Simulation summary

ScAl3N4 (space group P-43m) by optB86b-vdW → elastic Debye temperature θ_D 732.4 K
Ta5W2 (space group R-3m, rhombohedral) by PET-OMAD-S (machine-learned potential) → formation energy -0.05 eV atom⁻¹
Hf3ZrZn2In5 (space group Pm, monoclinic) by PET-OMat-S (machine-learned potential) → volume per atom 20.9 Å³ per atom
BaIn (space group Cmcm) by DFT-LDA (remark: doubtful: it includes the strain energy of another functional's geometry) → formation energy -0.50 eV atom⁻¹
BaCoTaO5 (space group C2/c, monoclinic), (110) facet, film thickness 10.6 Å by r2SCAN meta-GGA → surface energy σ 0.67 J m⁻²
SrRu2GeAs (space group I4mm, tetragonal), neutral strontium self-interstitial (Sr_i), periodic cell with 25 atoms by rev-vdW-DF2 → electronic DOS in a window of about ±0.4 eV centered on the Fermi energy 0.415 states/eV per atom
Cu3Nb2O8 (space group P-1, triclinic), scandium dopant on a copper site (Sc_Cu) (site 2 of 2), with 8.33% scandium by HSE06 hybrid DFT (remark: not the ground state) → calculated E_LUMO − E_HOMO 1.733 eV, net μ_spin per cell 10 μB, max. atomic spin moment m_s 0.763 μB
LiGeBiTe3 (space group P3m1, trigonal) by PET-OMat-S (machine-learned potential) → volume per atom 29.4 Å³ per atom
RuFeIr3 (space group C2/m, monoclinic), (100) facet, film thickness 9.7 Å by GGA-PBEsol → net spin moment 0.43 Bohr magnetons per atom
HfFe2Al (space group P4/mmm, tetragonal), neutral iron on the hafnium site (Fe_Hf), periodic cell with 32 atoms by r2SCAN meta-GGA (remark: doubtful: two programs disagree under PBEsol) → net μ_spin per cell 24.06 μB
Ti2Nb2CN3 (space group P4/mmm, tetragonal), neutral carbon on the nitrogen site (C_N) (next to 2 Nb and 4 Ti), 32-site supercell, all Δμ = 0 relative to the elemental phases by PET-OMat-S (machine-learned potential) → formation energy 1.21 eV
CaZnGa3 (space group I-4m2, tetragonal), neutral calcium on the zinc site (Ca_Zn), 25-site supercell, all Δμ = 0 relative to the elemental phases by BEEF-vdW (remark: doubtful: it includes the strain energy of another functional's geometry) → formation energy 1.23 eV
Ta5Co (space group Cmmm, orthorhombic), (010) facet, film thickness 13.3 Å by N12 → work function Φ 4.35 eV
Al2MnWO8 (space group Cmmm, orthorhombic), (100) facet, film thickness 9.3 Å by HISS (remark: doubtful: the result may owe much to the strain of another method's geometry) → calculated bandgap 0.51 eV
perovskite CaTiO3 (space group Pnma, orthorhombic), scandium dopant on a titanium site (Sc_Ti), 1 of 8 replaced by GGA-PBEsol (remark: doubtful) → net μ_spin per cell 0.181 μB, max. atomic spin moment m_s 0.011 μB
BPSe4 (space group I-4, tetragonal), (100) facet, film thickness 8.4 Å by GGA-PBEsol → surface energy σ 0.50 J m⁻²
YTiNbIr2 (space group I-4m2, tetragonal), (100) facet, film thickness 6.5 Å by r2SCAN meta-GGA → work function Φ 4.10 eV
LiRaAgAs2 (space group I-4m2, tetragonal), neutral radium vacancy defect (Vac_Ra), periodic cell with 25 atoms by HSE06 hybrid DFT → electronic DOS in a window of about ±0.4 eV centered on the Fermi energy 0.216 states/eV per atom
Ta2Nb4VN7 (space group P-6m2, hexagonal), sulfur dopant on a nitrogen site (S_N) (site 4 of 4), with 3.57% sulfur by r2SCAN meta-GGA → a 2.939 angstrom, c-axis lattice parameter 20.01 angstrom, average of the 6 shortest interatomic distances from the doping site 2.298 angstrom, relative change in volume per atom 1.536 %
Ta2InSe2S2 (space group Imm2, orthorhombic), (100) facet, film thickness 8.5 Å by TM → work function Φ 4.07 eV
GaSn2Bi (space group I-42d) by GGA-PBEsol → formation energy 0.06 eV atom⁻¹
ordered Ba0.5Sr0.5CuO4 (space group P1, triclinic) by r2SCAN meta-GGA → formation energy -1.30 eV atom⁻¹
La2PtAs2 (space group P63/mmc, hexagonal), (10-10) facet, film thickness 15.0 Å by r2SCAN meta-GGA → work function Φ 3.11 eV
AgLiCdSiSe2S2 (space group P1) by MGGAC → strong-absorption edge at α = 10 × 10⁴ cm⁻¹ 3.744 eV, reflectivity R(λ = 589 nm) 16.45 %, 589 nm refractive index 2.365, extinction coefficient k at 589 nm 0.000, 193 nm refractive index 2.297, extinction coefficient k at 193 nm 1.325